Compound	Theory	Shortest distance across [Å]	Interface dipole [eV]
Fm-3m Cu(100) on Pa-3 FeS2(100)	r2SCAN+rVV10	2.17	-0.0712
P-3m1 PdTe2(0001) deposited on I-42d CdGeAs2(110)	r2SCAN+rVV10	2.62	0.207
P6_3/mmc C(0001) deposited on I4/mmm Ba2HfS4(001)	r2SCAN+rVV10	3.33	-0.256
P6_3/mmc TaS2(0001) deposited on R-3 La4Ti3O12(0001)	r2SCAN+rVV10	3.17	0.666